When Nb2Mg3O7F (P1, No. 1) (dopants close together) is calculated with PBEsol, the closest separation of the F atom pair is 2.742 angstrom.